DFT results

NiTa8(100) surface in I4/mmm, 9.5 Å thick / r2SCAN / DOS within ~0.2 eV of E_F 0.997 states/eV per atom
AgSc6Zr2 in P-62m / r2SCAN / DOS within ~0.2 eV of E_F 1.151 states/eV per atom
F3Ir2O2(001) surface in C2/c, 13.6 Å thick / PBEsol / DOS within ~0.2 eV of E_F 0.642 states/eV per atom
Al5Co6Ge(010) surface in Cmmm, 18.0 Å thick / BEEF-vdW / DOS within ~0.2 eV of E_F 0.574 states/eV per atom / spin polarization P close to the Fermi level 12.01 % / max. atomic spin moment m_s 0.212 Bohr magnetons
Nb5Ta4Ti in P4/mmm / HSEsol+SOC / DOS within ~0.2 eV of E_F 1.270 states/eV per atom
Al3IrNi2Y3 in P-62m / r²SCAN-L / DOS within ~0.2 eV of E_F 0.806 states/eV per atom
Cu2La3Zn7(100) surface in C2/m, 4.4 Å thick / PBEsol / DOS within ~0.2 eV of E_F 1.039 states/eV per atom
BCaSi(11-20) surface in P-6m2, 10.6 Å thick / r²SCAN+rVV10 / DOS within ~0.2 eV of E_F 0.387 states/eV per atom
AsOY(100) surface in Imm2, 9.8 Å thick / BLYP (remark: doubtful: the cell's symmetry or starting geometry may have kept it from a lower structure) / DOS within ~0.2 eV of E_F 0.411 states/eV per atom
Ca3Sn in P6_3/mmc / PBEsol / DOS within ~0.2 eV of E_F 0.332 states/eV per atom / isotropic shear modulus μ (Hill approximation) 22.56 GPa / VRH Young's modulus 54.87 GPa / elastic constant C11 56.93 GPa / elastic constant C12 17.92 GPa / elastic constant C13 17.35 GPa
AlZnZr2, (100) slab, ~11 Å slab cut parallel to {110} of the tetragonal parent structure, with Tl occupying the outermost Al sites / HSE12s / DOS within ~0.2 eV of E_F 0.709 states/eV per atom
Ru2Si2Yb, (100) slab, thickness ≈ 8 Å, Co substituted for the outermost Ru / HSE06 / DOS within ~0.2 eV of E_F 0.344 states/eV per atom / spin polarization P close to the Fermi level 1.39 % / max. atomic spin moment m_s 1.350 Bohr magnetons